| crystal | space group | system | method | remark | me* [m_e] |
|---|---|---|---|---|---|
| GaAl3In2As4Sb2 | P1 | - | HSE06 | - | 0.08 |
| HfTlSe2Cl | P21/m | - | HSE12 | - | 0.75 |
| InHgTlCl6 | P312 | - | PBEsol | - | 0.66 |
| SrMnF6 | R-3m | - | PBEsol | - | 4.66 |
| Ga5P2AsSb2 | Imm2 | - | r2SCAN | - | 0.07 |
| Pb2AcNaSe4 | I-4m2 | - | PBEsol | - | 0.27 |
| Cd5S2Te3 | Imm2 | - | GAM | - | 0.09 |
| Sn3Bi2LaO6Br3 | Cm | - | PBEsol | - | 0.53 |
| PbCs2Cl6 | P-3m1 | - | r2SCAN | - | 0.73 |
| Pt2HfS3Se3 | Cm | 2D slab, 2-layer-thick film | r²SCAN+D3(BJ) | - | 0.79 |
| CaMgS2 | Cmcm | - | PBEsol | - | 0.56 |
| MnNaCs2H6 | P-3m1 | - | MS0 | - | 1.47 |
| TiBaAsPO8 | P3 | - | PBEsol | doubtful | 3.63 |
| SrGe2I6 | C2/m | - | HLE16 | - | 0.76 |
| InBiO4 | Cmmm | - | HSE06 | - | 0.14 |
| HgCa2I4 | R-3m | - | HISS+SOC | - | 0.72 |
| CdI2 | R-3m | 2D slab, 3-layer-thick film | HISS | - | 0.45 |
| Nb3TaNa4Se6Te2 | Cm | - | PBEsol | doubtful | 0.51 |
| SrPb2Te2Se | C2/m | - | r2SCAN | - | 0.21 |
| SnZrHf2S8 | C2/m | 2D slab, 2-layer-thick film | HSE06+D3(BJ) | - | 0.37 |
| SnCdK2S4 | C2 | - | r2SCAN | - | 0.38 |
| Ta4Pt4Al3In | P-43m | - | PBEsol | - | 0.16 |
| Al2Ga3PAs4 | Cm | - | r2SCAN | doubtful | 0.11 |
| Al4GaP2As3 | R3m | - | r2SCAN | - | 0.34 |